Simulation summary

Q: What does BLYP give for NaCaSbCl6 in P312 (remark: doubtful)?
A: The reciprocal of the direction-averaged inverse hole effective mass is 1.792 m₀.

Q: What does HSE06+D3(BJ) give for C₈H₆Br₄ in P1̄, #2 (remark: doubtful)?
A: The reciprocal of the direction-averaged inverse hole effective mass is 1.886 m₀.